DFT results

According to HSE06 on r2SCAN geometries, a Zn atom (bonded to 5 O; 2.32 Å from the defect) at an O vacancy (charge +2; the missing O was bonded to 3 Ga and 1 Zn; nearest metals Ga at 2.1 Å, Zn at 2.3 Å, Ga at 2.4 Å, Ga at 2.4 Å and Ga at 3.1 Å) in low-density amorphous InGaZnO₄ (5.53 g/cm³) (remark: such values missed their lab check; a learned potential made the glass; the sign means little, as η is near 1) has a quadrupole coupling C_Q of ⁶⁷Zn of 27.3 MHz.